DFT results

Task: estimate the DFT-r2SCAN result for monoclinic Zn<sub>2</sub>GeF<sub>8</sub> (space group #12).
Answer: elastic tensor component C<sub>44</sub> 25.2 GPa, elastic tensor component C<sub>55</sub> 14.7 GPa, elastic tensor component C<sub>66</sub> 18.9 GPa, elastic tensor component C<sub>15</sub> -15.0 GPa, elastic tensor component C<sub>25</sub> -1.8 GPa and elastic tensor component C<sub>35</sub> -1.9 GPa

Task: estimate the DFT-r2SCAN result for rhombohedral CaTiAs<sub>2</sub> (space group #166).
Answer: elastic tensor component C<sub>11</sub> 137 GPa, elastic tensor component C<sub>12</sub> 40.3 GPa, elastic tensor component C<sub>13</sub> 54.4 GPa, elastic tensor component C<sub>33</sub> 132 GPa, elastic tensor component C<sub>44</sub> 63.3 GPa and elastic tensor component C<sub>14</sub> 22.5 GPa

Q: What does r2SCAN+rVV10 give for orthorhombic Y<sub>5</sub>Mn<sub>2</sub>Te<sub>2</sub> (space group #63)?
A: The elastic tensor component C<sub>44</sub> is 44.5 GPa, the elastic tensor component C<sub>55</sub> is 38.6 GPa and the elastic tensor component C<sub>66</sub> is 35.1 GPa.

Q: What does r2SCAN+rVV10 give for triclinic C<sub>12</sub>H<sub>36</sub>AgBiI<sub>12</sub>N<sub>4</sub> (space group #2)?
A: The elastic tensor component C<sub>44</sub> is 11.9 GPa, the elastic tensor component C<sub>55</sub> is 5.1 GPa, the elastic tensor component C<sub>66</sub> is 7.2 GPa, the elastic tensor component C<sub>14</sub> is 0.1 GPa, the elastic tensor component C<sub>15</sub> is 0.5 GPa and the elastic tensor component C<sub>16</sub> is -0.2 GPa.